Computed values

Compound; System; Theory; Final-state length of the newly formed Si–O bond [angstrom]; Final-state length of the newly formed O–H bond [angstrom]
α-cristobalite SiO2(101) surface with 4.9 single silanols/nm²; etch step (*O)3Si(OH) + H2O(g) + NH3(g) → (*O)2Si(OH)2 + *OH + NH3(g) (H2O breaking the Si-O back bond, with NH3 as the proton's relay), cell area 1.63 nm²; r2SCAN+rVV10; 1.60; 0.97